DFT results

Q: What does OFR2 give for Ag₈ScZr (No. 83)?
A: The formation energy per atom is -0.14 eV atom⁻¹.